DFT results

Crystal; Symmetry; System; Functional; Remark; Result
F-covered α-cristobalite SiO2(101), 4.9 F per nm²; -; ligand transfer F* + HCOOH → HCOO* + HF, which hands HCOO to a top Si atom (originally bonded to 3 O and 1 F), A = 1.63 nm² per surface cell; transition-state theory on r²SCAN+rVV10; "this method missed its lab check on barriers; the products lie above the transition state"; "log10 r (r in s⁻¹ per free site) from the gas phase at 1 Torr, 150 °C -3.9; log10 r (r in s⁻¹ per free site) from the gas phase at 1 Torr, 250 °C -3.1; log10 r (r in s⁻¹ per free site) from the gas phase at 1 Torr, 350 °C -2.4; log10(k/s⁻¹) from the adsorbed state at 150 °C 2.0; log10(k/s⁻¹) from the adsorbed state at 250 °C 3.7; log10(k/s⁻¹) from the adsorbed state at 350 °C 4.9"
AlInP2; P-4m2, No. 115; rhodium at the aluminum position; DFT-HSE06; a lower state may be missing; "zero-phonon line for electron capture in charge state 0 1.18 eV; reorganisation energy λ for electron capture by a centre of charge 0 0.20 eV; average phonon energy for electron capture in charge state 0 37 meV; lower-bound estimate of the Huang–Rhys parameter S for electron trapping in charge state 0 5.4; classical electron capture barrier for charge state 0 1.22 eV; peak emission energy E_em for electron capture at charge 0 (if radiative) 0.98 eV"